DFT results

Within r2SCAN, Cr₇Ta₆ (R3̄m) is found to have an electronic density of states N(E_F) with SO coupling of 0.80 per eV per atom and a cohesive energy with SOC of 5.29 eV per atom.
Within r2SCAN, Ti3Ir2Cu (Cmmm) is found to have an electronic density of states N(E_F) with SO coupling of 0.49 per eV per atom and a cohesive energy with SOC of 5.80 eV per atom.